Computed values

compound & system & theory & remark & result \\
\hline
one Sb atom on free-standing monolayer 1T-PtSe2 with one Pt vacancy & where it lands from above & r2SCAN+rVV10 & this method missed its lab check & out-of-plane position relative to the sheet center plane 3.18 Å \\
one Sb atom on a free-standing trigonal-prismatic (1H) WS₂ monolayer missing two adjacent S atoms from its upper face & at the highest point of the minimum-energy path through the sheet & r2SCAN+rVV10 & - & out-of-plane position relative to the sheet center plane -1.28 Å; Bader charge on the Sb atom 0.75 e; Hirshfeld spin moment of Sb 0.15 μ_B; N↑ − N↓ 1 μ_B; r_min(Sb–S) 2.35 Å; r_min(Sb–W) 2.56 Å \\
one Sb atom on free-standing monolayer 1H-MoS2 with two neighbouring S vacancies in the upper face & where it lands from below & r2SCAN+rVV10 & this method missed its lab check & out-of-plane position relative to the sheet center plane -3.97 Å \\
one potassium atom on an unsupported 1T-phase SnS₂ monolayer with one sulfur vacancy on the upper side & adsorbed state for incidence from below & r2SCAN+rVV10 & this method missed its lab check & out-of-plane position relative to the sheet center plane -3.92 Å \\
one Ru atom on free-standing monolayer 1H-WSe2 with O in place of one Se of the upper face & where it lands from above & r2SCAN+rVV10 & this method missed its lab check & out-of-plane position relative to the sheet center plane 2.60 Å \\
one Fe atom on a free-standing trigonal-prismatic (1H) WSe₂ monolayer missing two adjacent Se atoms from its upper face & at the site where it settles coming from above & r2SCAN+rVV10 & this method missed its lab check & out-of-plane position relative to the sheet center plane 1.77 Å \\
Au adatom on free-standing 1L 1H-WSe₂ with one V_W point defect & at the highest point of the minimum-energy path through the sheet & r2SCAN+rVV10 & - & out-of-plane position relative to the sheet center plane 0.37 Å; Bader charge on the Au atom -0.02 e; Hirshfeld spin moment of Au 0.06 μ_B; N↑ − N↓ 1 μ_B; r_min(Au–Se) 2.53 Å; r_min(Au–W) 2.91 Å \\
one gold atom on an unsupported 1T-phase PtSe₂ monolayer with one selenium vacancy on the upper side & at the highest point of the minimum-energy path through the sheet & r2SCAN+rVV10 & - & out-of-plane position relative to the sheet center plane 1.15 Å; Bader charge on the Au atom -0.02 e; Hirshfeld spin moment of Au 0.04 μ_B; N↑ − N↓ 1 μ_B; r_min(Au–Pt) 2.60 Å; E_def of the sheet 3.05 eV \\
one Sb atom on suspended single-layer 1H-WSe₂ with a vacancy cluster of one W plus three nearest-neighbour Se atoms, cut from the top face & at the site where it settles coming from above & r2SCAN+rVV10 & this method missed its lab check & out-of-plane position relative to the sheet center plane 1.73 Å \\
one nickel atom on an unsupported 1T-phase TiS₂ monolayer with one sulfur vacancy on the upper side & at the site where it settles coming from above & r2SCAN+rVV10 & this method missed its lab check & out-of-plane position relative to the sheet center plane 0.91 Å \\
one Cr atom on free-standing monolayer 1H-WS2 with O in place of one S of the upper face & at the transition state for passing through & r2SCAN+rVV10 & the path crosses beside the opening & out-of-plane position relative to the sheet center plane -0.64 Å; Bader charge on the Cr atom 0.83 e; Hirshfeld spin moment of Cr 0.34 μ_B; N↑ − N↓ 0 μ_B; r_min(Cr–S) 2.18 Å; r_min(Cr–W) 2.21 Å \\
one K atom on free-standing monolayer 1H-WSe2 with one Se vacancy in the upper face & where it lands from above & r2SCAN+rVV10 & this method missed its lab check & out-of-plane position relative to the sheet center plane 3.30 Å \\
lone In atom on a substrate-free h-BN monolayer having a single vacancy at an N site & adsorbed state for incidence from below & r2SCAN+rVV10 & this method missed its lab check & out-of-plane position relative to the sheet center plane -2.54 Å \\
K single atom on a free-standing 1H-WS₂ monolayer with a single O-for-S substitution in the top S layer & at the highest point of the minimum-energy path through the sheet & r2SCAN+rVV10 & - & out-of-plane position relative to the sheet center plane -0.26 Å; Bader charge on the K atom 0.61 e; Hirshfeld spin moment of K 0.04 μ_B; N↑ − N↓ 1 μ_B; r_min(K–O) 2.21 Å; r_min(K–W) 2.29 Å \\
one Re atom on a free-standing trigonal-prismatic (1H) MoS₂ monolayer missing two adjacent S atoms from its upper face & adsorbed state for incidence from below & r2SCAN+rVV10 & this method missed its lab check & out-of-plane position relative to the sheet center plane -2.92 Å \\
Cu adatom on a free-standing 1H-NbS₂ monolayer containing a single top-layer S vacancy & at the site where it settles coming from above & rev-vdW-DF2 & the same calculation in r2SCAN+rVV10 missed its lab check & out-of-plane position relative to the sheet center plane 1.71 Å \\
one molybdenum atom on an unsupported 1T-phase HfS₂ monolayer with one sulfur vacancy on the upper side & at the highest point of the minimum-energy path through the sheet & r2SCAN+rVV10 & - & out-of-plane position relative to the sheet center plane -0.80 Å; Bader charge on the Mo atom 0.34 e; r_min(Mo–S) 2.24 Å; r_min(Mo–Hf) 2.61 Å; E_def of the sheet 4.50 eV \\
Pb adatom on free-standing 1L 1H-WSe₂ with one V_W point defect & at the lowest-energy site & r2SCAN+rVV10 & - & out-of-plane position relative to the sheet center plane 0.00 Å; Bader charge on the Pb atom 0.93 e; Hirshfeld spin moment of Pb 0.02 μ_B; N↑ − N↓ 2 μ_B; r_min(Pb–Se) 2.76 Å \\
K adatom on a free-standing 1H-MoSe₂ monolayer containing a single top-layer Se vacancy & adsorbed state for incidence from below & r2SCAN+rVV10 & this method missed its lab check & out-of-plane position relative to the sheet center plane -4.18 Å \\
Pb adatom on a free-standing 1H-MoS₂ monolayer containing a single top-layer S vacancy & at the highest point of the minimum-energy path through the sheet & r2SCAN+rVV10 & - & out-of-plane position relative to the sheet center plane -1.61 Å; Bader charge on the Pb atom 0.57 e; Hirshfeld spin moment of Pb 0.00 μ_B; N↑ − N↓ 0 μ_B; r_min(Pb–S) 2.31 Å; r_min(Pb–Mo) 2.55 Å \\
one bismuth atom on an unsupported 1T-phase TiS₂ monolayer with one sulfur vacancy on the upper side & adsorbed state for incidence from below & r2SCAN+rVV10 & this method missed its lab check & out-of-plane position relative to the sheet center plane -3.13 Å \\
one Mg adatom on free-standing monolayer h-BN with a Stone-Wales defect & at the site where it settles coming from above & r2SCAN+rVV10 & this method missed its lab check; the atom heals the defect & out-of-plane position relative to the sheet center plane 3.48 Å \\
one Sc atom on free-standing monolayer 1H-WSe2 with one W vacancy & at its deepest site & r2SCAN+rVV10 & - & out-of-plane position relative to the sheet center plane 0.00 Å; Bader charge on the Sc atom 1.63 e; r_min(Sc–Se) 2.63 Å; r_min(Sc–W) 3.39 Å \\
Cd adatom on a free-standing 1H-WSe₂ monolayer containing a single top-layer Se vacancy & adsorbed state for incidence from below & r2SCAN+rVV10 & this method missed its lab check & out-of-plane position relative to the sheet center plane -4.68 Å \\